amorphous phase of InGaZnO4 (270 K/ps quench), In atom (neighbours O at 2.08, 2.12, 2.21, 2.24, 2.28 and 2.31 Å; nearest metal In at 3.17 Å; 5.89 Å from the defect) at an O vacancy holding one H (charge 0; as H on metal; the missing O was bonded to 1 In, 1 Ga and 2 Zn; nearest metals Ga at 1.8 Å, Zn at 2.1 Å, In at 2.4 Å, Zn at 2.6 Å and Ga at 2.6 Å) by HSE06 on r2SCAN geometries (remark: a learned potential made the glass; this form is never the stable one in HSE06) → s-orbital spin population in the atom's PAW sphere 0.002 electrons, np↑ − np↓ within the atomic PAW sphere 0.001 electrons, net spin of d character in the atom's projector augmented-wave sphere 0.001 electrons